DFT results

Formula & Space group & System & Functional & Result \\
\hline
Mg3SeTe2 & Imm2 & -1.5% uniaxial strain along [100] & PET-MAD-S 1.6 (machine-learned potential) & V/N 30.9 Å³ per atom \\
HfZr$_{3}$Si$_{4}$ & Pm & - & PET-OMAD-S (machine-learned potential) & G$_{VRH}$ 89.79 GPa; E$_{Hill}$ 221.1 GPa; VRH Poisson's ratio 0.231; longitudinal sound speed in the polycrystalline material 6.128 km s⁻¹; S-wave velocity of the polycrystalline material 3.624 km s⁻¹; Debye temperature from elastic constants 463.6 K \\